InGa3 (I4/mmm), (100) surface, 4.1 Å film by HSE06 hybrid DFT (remark: doubtful: it includes the strain energy of another functional's geometry) -> surface energy 0.58 J/m2
(110) tetragonal Pt4RhV5 surface (P4/mmm), 5.7 Å film by r2SCAN meta-GGA -> surface energy 2.79 J/m2
(110) tetragonal ordered Sr0.8Ca0.2O surface (I4/m), 5.6 Å film by DFT (PBEsol) -> surface energy 0.96 J/m2
(11-20) rhombohedral AgScTe2 surface (R3m), 8.4 Å film by r²SCAN+rVV10+SOC (remark: doubtful: it includes the strain energy of another functional's geometry) -> surface energy 0.50 J/m2
(101) tetragonal MoV8 surface (I4/mmm), 5.6 Å film by r²SCAN+SOC (remark: doubtful: it includes the strain energy of another functional's geometry) -> surface energy 2.89 J/m2
TaW4Mo (P21/m), (010) surface, 8.9 Å film by EAM (force field) -> surface energy 2.40 J/m2
(001) orthorhombic Bi2LaSb2 surface (Cmcm), 4.7 Å film by DFT-LDA -> surface energy 0.62 J/m2
(100) tetragonal RuSmGe surface (P4/nmm), 8.5 Å film by PET-OMat-S (machine-learned potential) -> surface energy 1.29 J/m2
(001) monoclinic TiNi surface, 4.6 Å film by PET-OMat-S (machine-learned potential) -> surface energy 1.65 J/m2
KLaSSe (R3m), (11-20) surface, 6.5 Å film by r²SCAN+SOC (remark: doubtful: it includes the strain energy of another functional's geometry) -> surface energy 0.73 J/m2
HfZr2Cu (P4/mmm), (110) surface, 6.7 Å film by HSE06 hybrid DFT (remark: doubtful: it includes the strain energy of another functional's geometry) -> surface energy 1.79 J/m2
CaNiCN (P4/nmm), (100) surface, 10.3 Å film by r²SCAN+rVV10 -> surface energy 1.76 J/m2
(110) cubic CuPdIrTi surface (F-43m), 6.4 Å film by r²SCAN+SOC (remark: doubtful: it includes the strain energy of another functional's geometry) -> surface energy 2.05 J/m2
CuGa2AsTe2 (I-4m2), (100) surface, 6.2 Å film by PET-MAD-S 1.6 (machine-learned potential) -> surface energy 0.54 J/m2
(0001) hexagonal LaMg3 surface (P63/mmc), 5.2 Å film by PET-OMat-S (machine-learned potential) -> surface energy 0.71 J/m2
HgZn2Te3 (P3m1), (11-20) surface, 6.6 Å film by DFT-LDA (remark: doubtful: it includes the strain energy of another functional's geometry) -> surface energy 0.39 J/m2
Rh4InSn6 (I-42m), (001) surface, 9.7 Å film by HISS (remark: doubtful: it includes the strain energy of another functional's geometry) -> surface energy 1.11 J/m2
LaNi2Si2 (P4/nmm), (100) surface, 4.0 Å film by PET-MAD-S 1.6 (machine-learned potential) -> surface energy 1.43 J/m2
(11-20) trigonal Ni3PdGeSi surface (P3m1), 4.0 Å film by HSEsol (remark: doubtful: it includes the strain energy of another functional's geometry) -> surface energy 1.93 J/m2
(010) orthorhombic Co4IrRu surface (Amm2), 7.8 Å film by DFT (PBEsol) -> surface energy 3.13 J/m2
(100) monoclinic BiAgBaS3 surface (P21/m), 8.2 Å film by rev-vdW-DF2 (remark: doubtful: it includes the strain energy of another functional's geometry) -> surface energy 0.62 J/m2
(100) tetragonal In3Pd2 surface (P4/mbm), 3.6 Å film by HSE06 hybrid DFT (remark: doubtful: it includes the strain energy of another functional's geometry) -> surface energy 0.96 J/m2
(100) tetragonal GaZn3Ba surface (I4mm), 6.7 Å film by DFT (PBEsol) -> surface energy 0.83 J/m2
TiRu5Si4 (P4/mmm), (110) surface, 4.2 Å film by MACE-MPA-0 (machine-learned potential) -> surface energy 1.89 J/m2